First-principles data

rhombohedral Y3O2 in R-3m, #166 by WC (remark: doubtful: the average over energy may be far from the value at the Fermi level itself, and can even change the other way) => density of states within about 0.2 eV of the Fermi energy 0.794 states/eV per atom
hexagonal PtNi7 in P-6m2, #187, ε_[11-20] = +1%, uniaxial by DFT (PBEsol) => cell volume per atom 11 Å³/atom
Co5Ge in P-3m1, at 10 GPa by DFT (LDA) => density of states within about 0.2 eV of the Fermi energy 1.675 states/eV per atom, spin polarization near the Fermi level -68.78 %, highest spin moment of any atom 1.533 Bohr magnetons
tetragonal Nb8Pb in I4/mmm, #139 by DFT (r2SCAN) => cell volume per atom 19 Å³/atom
trigonal Co2Ga2Se5 in P-3m1, #164 by rVV10 (remark: doubtful) => density of states within about 0.2 eV of the Fermi energy 0.277 states/eV per atom
tetragonal Sc4Ga2O in I4/mmm, #139 by MACE-MPA-0 (machine-learned potential) (remark: without LO-TO splitting) => highest Γ-point phonon frequency 481 cm⁻¹
hexagonal HfRhGa in P-62m, #189 by r2SCAN+SOC (remark: doubtful) => density of states within about 0.2 eV of the Fermi energy 0.552 states/eV per atom
orthorhombic BeCd2SeTe2 in Imm2, #44 by hybrid DFT (HSE06) (remark: doubtful) => hole conductivity effective mass (directional harmonic mean) 0.293 mₑ
monoclinic Hf2NbSnS8 in P2/m, #10, ε_[001] = +2%, uniaxial by MS-PBEl => density of states within about 0.4 eV of the Fermi energy 0.262 states/eV per atom
tetragonal Cs2Ba2PAs in P4mm, #99 by MACE-MPA-0 (machine-learned potential) => lowest Γ-point phonon frequency excluding acoustic modes (imaginary reported as negative) 35.28 cm⁻¹
KIn2TiCl6 in R3 by PBEsol+SOC => density of states within about 0.2 eV of the Fermi energy 0.694 states/eV per atom, highest spin moment of any atom 0.870 Bohr magnetons, maximum on-site orbital magnetic moment (absolute value) 0.053 Bohr magnetons
tetragonal hafnium oxide by DFT (r2SCAN) => density ρ 10.65 g cm⁻³, average nearest-neighbour interatomic distance 2.051 Å, unit cell dimension a 3.561 Å, unit cell dimension c 5.174 Å, closest interatomic contact involving hafnium 2.051 Å [expt.: HfO2 (phase not stated): density = 10.01 g/cm³]